Simulation summary

| Compound | Symmetry | System | Functional | Remark | Substitution energy E_sub [eV] |
|---|---|---|---|---|---|
| demicheleite-(I) (BiSI) | Pnma | Te substituting for I, 1 in 8 | r2SCAN+D3(BJ) | - | 1.83 |
| YSc4N5 | R-3m, No. 166 | Si incorporated on the N sublattice (Si_N) (site 1 of 3), 1 in 15 | SevenNet-l3i5 (machine-learned potential) | - | 5.10 |
| Al3NP2 | C222, No. 21 | C incorporated on the N sublattice (C_N), 1 in 4 | r²SCAN | doubtful: it includes the strain energy of another functional's geometry | 2.91 |
| chalcopyrite CuGaSe2 | I-42d | Mg substituting for Cu, under -1.6% of biaxial strain in the (001) plane, 1 in 8 | GGA-PBE | doubtful: it includes the strain energy of another functional's geometry | -0.58 |
| ScGaAlN3 | P3m1, No. 156 | Cd incorporated on the Ga sublattice (Cd_Ga) (site 2 of 2), 1 in 6 | LDA | doubtful: it includes the strain energy of another functional's geometry | 3.66 |
| Ba2SnO4 | Pbam | In substituting for Sn, 1 in 4 | optB88-vdW | doubtful: it includes the strain energy of another functional's geometry | 1.62 |
| zinc-blende boron nitride | - | As incorporated on the N sublattice (As_N), 1 in 27 | SevenNet-l3i5 (machine-learned potential) | - | 8.87 |
| D023 hafnium trialuminide | I4/mmm, No. 139 | Mo incorporated on the Hf sublattice (Mo_Hf), 1 in 10 | GGA-PBE | doubtful: it includes the strain energy of another functional's geometry | 1.04 |
| WSeS (tungsten sulfide selenide) | P-6m2, No. 187 | Bi incorporated on the S sublattice (Bi_S) (site 2 of 2), 1 in 12 | PBE+D3(BJ) | - | 2.94 |
| A15 Mo3Ir | - | Ni incorporated on the Ir sublattice (Ni_Ir), 1 in 8 | RPBE | doubtful: it includes the strain energy of another functional's geometry | 0.59 |
| C15 YIr2 | - | Ag incorporated on the Ir sublattice (Ag_Ir), 1 in 16 | SCAN | doubtful: it includes the strain energy of another functional's geometry | 1.27 |
| TiSnS2Te2 | P3m1, No. 156 | Ga incorporated on the Sn sublattice (Ga_Sn), 1 in 4 | r2SCAN+D3(BJ) | - | -0.50 |
| MgZnSSe | Pmm2 | As substituting for Se, 1 in 8 | GGA-PBE | - | 2.39 |
| MgCdZnO3 | Cm, No. 8 | Li incorporated on the Zn sublattice (Li_Zn), 1 in 6 | r2SCAN+rVV10 | doubtful: it includes the strain energy of another functional's geometry | 1.32 |
| Na4SeSO8 | F222, No. 22 | Cl incorporated on the O sublattice (Cl_O) (4-fold site), 1 in 16 | LDA | doubtful: it includes the strain energy of another functional's geometry | 1.19 |
| Heusler LaCu2In | - | Pd incorporated on the Cu sublattice (Pd_Cu), 1 in 16 | GGA-PBEsol | - | -0.73 |
| YScGaN3 | P3m1, No. 156 | Pb incorporated on the Ga sublattice (Pb_Ga), 1 in 4 | GGA-PBEsol | - | 3.13 |
| ordered Sc0.4In0.2Ga0.4N | R3m, No. 160 | Sn incorporated on the Ga sublattice (Sn_Ga) (site 2 of 2), 1 in 8 | LDA | doubtful: it includes the strain energy of another functional's geometry | 1.94 |
| ordered WSe1.5Te0.5 | P3m1, No. 156 | Sb incorporated on the Te sublattice (Sb_Te), 1 in 4 | GGA-PBEsol | doubtful: it includes the strain energy of another functional's geometry | 1.10 |
| RuAl2 | Fddd | Hg substituting for Al, 1 in 16 | PET-OMat-S (machine-learned potential) | - | 2.26 |
| ordered Hf0.2Zr0.8N | C2/m, No. 12 | C incorporated on the N sublattice (C_N) (site 2 of 3), 1 in 15 | MACE-MPA-0 (machine-learned potential) | - | 1.20 |
| ordered SnSi1.5Ge1.5C | Cm, No. 8 | Ga incorporated on the Sn sublattice (Ga_Sn) (3-fold site), 1 in 6 | LDA | - | -0.51 |
| alpha-Si3N4 | P31c | O substituting for N (site 4 of 4), 1 in 16 | MS2 | doubtful: it includes the strain energy of another functional's geometry | 1.56 |
| Sc5AlN6 | P2/m, No. 10 | O incorporated on the N sublattice (O_N) (site 3 of 4), 1 in 12 | MACE-MPA-0 (machine-learned potential) | - | -3.32 |
| SnSe2 | I41/amd | Al substituting for Sn, 1 in 8 | MACE-MPA-0 (machine-learned potential) | - | -0.66 |
| ScInGa2O6 | P-3m1, No. 164 | Ge incorporated on the Ga sublattice (Ge_Ga), 1 in 6 | r2SCAN+rVV10 | - | 2.41 |
| TiSi2O6 | C2, No. 5 | N incorporated on the O sublattice (N_O) (site 3 of 3), 1 in 24 | r²SCAN | doubtful: it includes the strain energy of another functional's geometry | 5.37 |
| ScNi2 | Fd-3m, No. 227 | Co incorporated on the Ni sublattice (Co_Ni), 1 in 16 | r²SCAN | - | 0.58 |
| 3R-tungsten(IV) sulfide | R3m, No. 160 | Se incorporated on the S sublattice (Se_S) (site 1 of 2), 1 in 24 | r2SCAN+D3(BJ) | - | 0.59 |
| ordered Ge0.5SiSn0.5C | P3m1, No. 156 | N incorporated on the C sublattice (N_C) (next to 3 Si and 1 Sn), 1 in 8 | LDA | doubtful: it includes the strain energy of another functional's geometry | -1.10 |
| InGaSe2 | - | Hg substituting for In in a sheet, 1 in 8 | GGA-PBEsol | - | 1.15 |
| ilmenite TiFeO3 | R-3, No. 148 | Ru incorporated on the Fe sublattice (Ru_Fe), 1 in 8 | GGA-PBEsol | - | 1.42 |